Within r²SCAN+rVV10, the band of the scissor of SiH2 bonded to two Si (one mode per cell) at the reacting site after the step Si2H6(g) → Si2H5* + H* (at the two atoms of one dimer (bare Si and bare Si)) on otherwise hydrogen-saturated 2×1 silicon (001) surface (simulation cell of 2.4 nm²) (remark: the product may have lower forms) is found to have a wave number (harmonic) of 915 1/cm and a harmonic frequency with H replaced by D of 662 1/cm.
The band of the bend of NH bonded to C and two Cu (the 2nd highest in wavenumber of 4 such; one mode per cell) at the reacting site after the step aniline → NHPh* + H* (aniline dissociates at a bond to H) on adsorbate-free Cu(111) (simulation cell of 0.9 nm²) was studied in rev-vdW-DF2 (remark: such values missed their lab check in r2SCAN+rVV10; the product may have lower forms), where its wave number (harmonic) equals 567 1/cm.
Within DFT (PBEsol), the band of the bend of OH bonded to Si (mixed with the motion of the slab's own bonds; Si-O stretch of OH bonded to Si; 2 modes per cell) at the reacting site before the step O-H* + InMe3 → O-InMe2* + CH4 on α-cristobalite SiO2(101) with 4.9 single silanols per nm² (1.6 nm² cell) (remark: such values missed their lab check in r2SCAN+rVV10) is found to have an intensity-weighted ⟨ν̃_harm⟩ of 991 1/cm.
Within r2SCAN meta-GGA, the complex formed by Nb on the Zr site and an interstitial H atom in m-ZrO2 (charge 0, C1 symmetry, local vibrational mode: the highest of 3, mainly a stretch of Nb-H) is found to have a wave number within the harmonic approximation of 1903 1/cm and a harmonic frequency with the defect's H replaced by D of 1356 1/cm.
The complex formed by C on the O site and an interstitial Cu atom in m-HfO2 (charge -1, at a 4-fold site of O, C1 symmetry, local vibrational mode: the only one) was studied in r2SCAN meta-GGA (remark: its lab check passed, but had no case like this; may lie within the host's longitudinal optical band), where its wave number within the harmonic approximation equals 866 1/cm and its harmonic vibrational wavenumber after ¹²C → ¹³C isotopic substitution of the defect's C equals 838 1/cm.
N on Se's site next to interstitial H in 2H-WSe2 (space group P63/mmc) (2H polytype, at the measured lattice, charge 0, C3v symmetry, local vibrational mode: the 2nd highest of 5, a bend or wag of H across its bond to N, 2-fold degenerate) was studied in HSE06 hybrid DFT, where its wave number within the harmonic approximation equals 927 1/cm.
Si on the N site in alpha-GaN (charge -1, C3v symmetry, local vibrational mode: the 2nd highest of 2, in a phonon gap) was studied in RPBE at r²SCAN's lattice (remark: its lab check passed, but had no case like this), where its wave number within the harmonic approximation equals 508 1/cm.
gaseous IrOF2⁻ (triplet, anion of: difluorooxoiridium) was studied in ωB97X-D3(BJ), where its harmonic wave number ν̃ of vibration 1 of 6 in order of increasing energy equals 124 1/cm, its harmonic wave number ν̃ of vibration 2 of 6 in order of increasing energy equals 237 1/cm, its harmonic wave number ν̃ of vibration 3 of 6 in order of increasing energy equals 238 1/cm, its harmonic wave number ν̃ of vibration 4 of 6 in order of increasing energy equals 508 1/cm, its harmonic wave number ν̃ of vibration 5 of 6 in order of increasing energy equals 570 1/cm and its harmonic wave number ν̃ of vibration 6 of 6 in order of increasing energy equals 958 1/cm.
Within r²SCAN+rVV10, the band of the bend of NH bonded to two Si (the higher in wavenumber of 2 such; one mode per cell) at the reacting site before the step N-H* + SiMe2(NMe2)2 → N-SiMe2(NMe2)* + HNMe2 on β-Si3N4(0001) with 6.0 NH2 and 6.0 NH per nm² (1.5 nm² cell) (remark: such values missed their lab check in r2SCAN+rVV10) is found to have a wave number (harmonic) of 1213 1/cm and a harmonic frequency with H replaced by D of 1017 1/cm.
Within DFT (PBEsol), the band of the antisymmetric C-H stretch of CH2 bonded to C and S (mixed with the antisymmetric C-H stretch of CH3 bonded to C; one mode per cell) at the reacting site after the step EtSH → SEt* + H* (EtSH dissociates at a bond to H) on bare Co(0001) (0.8 nm² cell) (remark: such values missed their lab check in r2SCAN+rVV10; the product may have lower forms) is found to have a wave number (harmonic) of 3043 1/cm.
Within rev-vdW-DF2, the band of the N-H stretch of weakly hydrogen-bonded NH bonded to three Al (6 modes per cell) on AlN(10-10), with one F on each top Al and one H on each top N (simulation cell of 0.9 nm²) is found to have an intensity-weighted ⟨ν̃_harm⟩ of 3255 1/cm.
C on O's site next to Sn on Ga's site in beta-Ga2O3 (space group C2/m) (charge +1, at a 3-fold site of O and a 6-fold site of Ga, Cs symmetry, local vibrational mode: the only one, mainly a stretch of Sn-C) was studied in RPBE at r²SCAN's lattice (remark: its lab check passed, but had no case like this; may lie within the host's longitudinal optical band), where its wave number within the harmonic approximation equals 828 1/cm.
The band of the bend of GeH bonded to three Ge (4 modes per cell) at the reacting site before the step Ge-H* + HfCl4 → Ge-HfCl3* + HCl on Ge(100)-(2×1), with one H on each dimer atom (1.3 nm² cell) was studied in DFT (PBEsol), where its intensity-weighted ⟨ν̃_harm⟩ equals 530 1/cm.
Within ωB97X-D3(BJ), gaseous AlHI2⁻ (doublet, anion of: hydridodiiodoaluminium) is found to have a harmonic wave number ν̃ of vibration 1 of 6 in order of increasing energy of 61 1/cm, a harmonic wave number ν̃ of vibration 2 of 6 in order of increasing energy of 269 1/cm, a harmonic wave number ν̃ of vibration 3 of 6 in order of increasing energy of 306 1/cm, a harmonic wave number ν̃ of vibration 4 of 6 in order of increasing energy of 508 1/cm, a harmonic wave number ν̃ of vibration 5 of 6 in order of increasing energy of 561 1/cm and a harmonic wave number ν̃ of vibration 6 of 6 in order of increasing energy of 1775 1/cm.
gaseous MoOClI⁺ (doublet, cation of: chloroiodooxomolybdenum) was studied in ωB97X-D3(BJ), where its harmonic wave number ν̃ of vibration 1 of 6 in order of increasing energy equals 79 1/cm, its harmonic wave number ν̃ of vibration 2 of 6 in order of increasing energy equals 146 1/cm, its harmonic wave number ν̃ of vibration 3 of 6 in order of increasing energy equals 221 1/cm, its harmonic wave number ν̃ of vibration 4 of 6 in order of increasing energy equals 317 1/cm, its harmonic wave number ν̃ of vibration 5 of 6 in order of increasing energy equals 499 1/cm and its harmonic wave number ν̃ of vibration 6 of 6 in order of increasing energy equals 1155 1/cm.
Within r2SCAN meta-GGA, N on the O site in corundum (Al2O3) (charge -1, C2 symmetry, local vibrational mode: the only one) (remark: its lab check passed, but had no case like this) is found to have a wave number within the harmonic approximation of 950 1/cm and a localised-mode wavenumber in the harmonic approximation for ¹⁵N rather than ¹⁴N on the defect's N site of 927 1/cm.
Within r2SCAN meta-GGA, the complex formed by P on the Si site and the C self-interstitial in 4H-SiC (4H polytype, charge +1, Cs symmetry, local vibrational mode: the 3rd highest of 4, an asymmetric Si-C-Si stretch) (remark: the ground state's spin is unsure; may lie within the host's longitudinal optical band) is found to have a wave number within the harmonic approximation of 1007 1/cm and a harmonic vibrational wavenumber after ¹²C → ¹³C isotopic substitution of the defect's C of 978 1/cm.
Within r²SCAN+rVV10, the band of the bend of OH bonded to two Sr and Ti (the lower in wavenumber of 2 such; 4 modes per cell) on hydroxylated tetragonal SrTiO3(001), SrO-ended, with 3.3 OH that bridge two Sr and 3.3 lattice OH per nm² (simulation cell of 1.2 nm²) (remark: such values missed their lab check in r2SCAN+rVV10; the real surface's full reconstruction is left out) is found to have an intensity-weighted ⟨ν̃_harm⟩ of 1072 1/cm and a harmonic frequency with H replaced by D of 767 1/cm.
The band of the bend of CH bonded to three C (2 modes per cell) at the reacting site before the step C-H* + HfCl4 → C-HfCl3* + HCl on diamond(111) with each topmost C atom bonded to one H atom (simulation cell of 0.9 nm²) was studied in DFT (PBEsol), where its intensity-weighted ⟨ν̃_harm⟩ equals 1208 1/cm.